{"formula": "Ca3Cu4Zn4", "sg": "I-43m, no. 217", "xc": "r²SCAN", "net moment [μB per atom]": 0.00}
{"formula": "AgHgTeF", "sg": "Pmma, no. 51", "xc": "r²SCAN", "net moment [μB per atom]": 0.00}
{"formula": "Ga3SiO6", "sg": "R-3, no. 148", "xc": "r²SCAN", "net moment [μB per atom]": 0.00}
{"formula": "Ge5Te6", "sg": "C2/c, no. 15", "xc": "HSEsol", "net moment [μB per atom]": 0.00}